With PBEsol, we obtain for Fe$_{4}$Co$_{2}$SnSi [P$\bar{4}$m2] an electronic density of states near the Fermi level (within about 0.4 eV) of 0.736 states/eV per atom and a maximum local spin moment of 2.764 μ_B.